Computed values

| crystal | space group | case | functional | remark | result |
|---|---|---|---|---|---|
| Sr₃P₂F | #15 | P 2p3/2 photoelectron line | hybrid DFT (HSE06) | - | electron binding energy with the valence band edge E_v taken as zero 126.99 eV |
| CuAuS₄ | #13 | n-type conduction | HSE06 + SOC | - | thermoelectric power at 600 K and a carrier density of 1e+18 cm⁻³ -648 uV/K; thermoelectric power at 600 K and a carrier density of 1e+19 cm⁻³ -461 uV/K; thermoelectric power at 600 K and a carrier density of 1e+20 cm⁻³ -274 uV/K; thermoelectric power at 600 K and a carrier density of 1e+21 cm⁻³ -104 uV/K |
| ErAsSe | #62 | - | DFT (r2SCAN) | - | vibrational free energy F_vib at T = 50 K 25 meV per atom; vibrational free energy F_vib at T = 100 K 20 meV per atom; vibrational free energy F_vib at T = 200 K -2 meV per atom; vibrational free energy F_vib at T = 298 K -35 meV per atom; vibrational free energy F_vib at T = 600 K -182 meV per atom; vibrational free energy F_vib at T = 1000 K -436 meV per atom |
| C4H8Cl2CoO2 | C2/c | - | r2SCAN+rVV10 | - | mean Co on-site force constant 122 N/m; mean H on-site force constant 231 N/m; mean C on-site force constant 824 N/m; mean O on-site force constant 454 N/m; mean Cl on-site force constant 66 N/m |
| BaPd₂S₄ | #11 | - | DFT (r2SCAN) | without LO-TO splitting | highest phonon wavenumber at q = 0 (without LO–TO splitting) 469 1/cm |
| Ca₆HfO₈ | #225 | - | DFT (r2SCAN) | - | mean Ca on-site force constant 147 N/m; mean Hf on-site force constant 399 N/m; mean O on-site force constant 149 N/m |
| BaLaGaO₄ | #19 | - | DFT (r2SCAN) | - | square root of the per-axis mean-square displacement (MSD) of Ba at 298 K 0.092 angstrom; square root of the per-axis mean-square displacement (MSD) of La at 298 K 0.072 angstrom; square root of the per-axis mean-square displacement (MSD) of Ga at 298 K 0.070 angstrom; square root of the per-axis mean-square displacement (MSD) of O at 298 K 0.101 angstrom |
| NaAg(NO₂)₂ | #43 | - | DFT (r2SCAN) | - | specific heat c_v at 298 K 0.664 kJ/(kg K) |
| Ge₃Se₂S | #12 | n-type conduction | r2SCAN + SOC | The undoped crystal's own electrons and holes change the coefficient by 10 μV/K or more up to 10¹⁹ per cm³ at 300 K, up to 10¹⁹ at 600 K and up to 10²⁰ at 900 K, and the second set's often at heavier doping and lower temperature too. Those values, of which some even have their sign reversed, hang on the gap, and on giving electrons and holes the same relaxation time. r2SCAN can close a real gap. HSE06 gives these bands a gap of 0.15 eV | thermoelectric power at 600 K and a carrier density of 1e+18 cm⁻³ 35 uV/K; thermoelectric power at 600 K and a carrier density of 1e+19 cm⁻³ -95 uV/K; thermoelectric power at 600 K and a carrier density of 1e+20 cm⁻³ -177 uV/K; thermoelectric power at 600 K and a carrier density of 1e+21 cm⁻³ -85 uV/K |
| Zr₅C₃As₂ | #166 | - | DFT (r2SCAN) | - | ρ(300 K) 35.0 μΩ·cm |
| SrAsO₃ | #1 | at 300 K | DFT (r2SCAN) | - | cubic force at classical thermal amplitudes (% of harmonic) 16; Γ_4ph as a percentage of Γ_total for heat-carrying phonons 25; percentage contribution of tunneling to thermal conductivity 27 |
| MnFeSi₂O₆ | #15 | at 300 K | r2SCAN+U | - | median velocity of phonons carrying heat along the worst-conducting direction 2.1 km/s; κ-weighted median phonon lifetime for transport along the least conductive direction 4.7 ps |
| CsNH₂SO₃ | #62 | - | DFT (r2SCAN) | has imaginary modes | high-frequency dielectric constant 2.33; lattice contribution to the static dielectric constant 3.86; refraction index 1.53; birefringence magnitude 0.029; normal-incidence reflectivity from ε_∞ 0.044; electronic polarizability α_e 8.84 Å³ per formula unit |
| Zn₂OS | #122 | - | r2SCAN + SOC | - | intrinsic charge-carrier density (n_i, 900 K) 1.2e+15 cm^-3 |
| Ba₅P₂O₂ | #46 | - | r2SCAN+rVV10 | - | Ba-projected mean phonon frequency 85 1/cm; P-projected mean phonon frequency 171 1/cm; O-projected mean phonon frequency 269 1/cm |
| ZrP₂S₆ | #84 | - | DFT (r2SCAN) | - | electron Fröhlich coupling constant 1.13; electron polaron binding energy 42 meV; m*_pol (electron) 1.0 m_e; Fröhlich electron-phonon coupling parameter for holes 1.34; E_b (hole polaron) 50 meV; hole-polaron mass m_pol 1.3 m_e |